Computed values

When adsorbed HfCl4 on bare Au(111) (adsorbed as the whole molecule, 0.86 per square nanometre) is calculated with rev-vdW-DF2 (remark: the real surface's reconstruction is left out), the d_min(Hf_ads-Au_surf) is 2.87 Å.